compound & case & method & Ge–N distance for the bond formed in the reaction, in the product [Å] \\
\hline
H-covered Ge(100)-(2×1) at 1 ML (one H per dimer atom) & reaction Ge-H* + Hf(NMe2)4 → Ge-NMe2* + HfH(NMe2)3 (ligand's swap with surface hydrogen), lateral cell area of 1.28 nm² & r2SCAN+rVV10 & 1.86 \\